| Crystal | Space group | System | Theory | Remark | Result |
|---|---|---|---|---|---|
| Au₈SF₆ | R3̄, No. 148 | - | DFT-PBEsol | - | G_VRH 13.52 GPa; modulus of elasticity (Hill average) 38.59 GPa; elastic constant C11 102.7 GPa; elastic constant C12 79.61 GPa; elastic constant C13 82.71 GPa; elastic constant C33 105.9 GPa |
| MgAgNiAl | F4̄3m, No. 216 | - | DFT (LDA) | - | ΔE_f -0.3 eV per atom |
| Ca₃AsClBr₂ | P4/mmm, No. 123 | - | SevenNet-0 (machine-learned potential) | - | ΔE_f -1.9 eV per atom |
| AgCu₂SbTe₄ | I4̄2m, No. 121 | under an applied pressure of 6 GPa | DFT (r2SCAN) | - | min. optical phonon freq. at Γ (imag. as negative) 20.67 cm-1 |
| Zn₂HfO₄ | C2/m, No. 12 | - | DD-RSH-CAM+SOC | - | computed band-gap energy 6.2 eV |
| KSrBi | F4̄3m, No. 216 | - | hybrid DFT (HSE06) | - | computed E_g^dir 1.481 eV |
| CaAl₂S₄ | P4̄2m, No. 111 | - | LDA (VWN) | doubtful | direction-averaged hole mass m_h (harmonic mean) 1.126 m_0 |
| TiFeNiAl | F4̄3m, No. 216 | +4.5% equibiaxial strain in (001) | EAM (force field) | - | mean atomic volume 14 Å3/atom |
| HfVAl2 | P4/mmm | - | MACE-MPA-0 (machine-learned potential) | - | G_VRH 63.63 GPa; modulus of elasticity (Hill average) 164.6 GPa; elastic constant C11 217.2 GPa; elastic constant C12 68.57 GPa; elastic constant C13 111.3 GPa; elastic constant C33 179.1 GPa |
| Ba₂ZrTiN₄ | P4mm, No. 99 | - | DFT (r2SCAN) | - | unit-cell parameter a 4.065 Å; lattice constant c 8.286 Å; mass per unit volume 5.698 g/cm^3; mean distance to the closest neighbouring atom 2.190 Å |
| NbFeSb half-Heusler | - | (001) biaxial strain, ε_∥ = -3%, ε_⊥ = 0 | DFT (r2SCAN) | - | mean distance to the closest neighbouring atom 2.514 Å; shortest Nb–neighbor distance in the first coordination shell 2.514 Å; longest Nb bond length in the first coordination shell 2.514 Å |
| chalcopyrite ZnSiP₂ | - | +2% equibiaxial strain in (100) | DFT (r2SCAN) | - | mean atomic volume 19 Å3/atom |
| HfNbSn | I4/mmm, No. 139 | - | r²SCAN+SOC | - | density of states within about 0.2 eV of the Fermi energy 0.452 states/eV per atom |
| NbAu3 | P4/nmm | - | r²SCAN+SOC | - | density of states within about 0.2 eV of the Fermi energy 0.721 states/eV per atom |
| ScInTe₂ | P6₃/mmc, No. 194 | - | DFT (LDA) | - | mean atomic volume 28 Å3/atom |
| BaSrCaFeSe6 | F-43m | - | optB88-vdW+SOC | - | magnetic moment 0.3 μB per atom |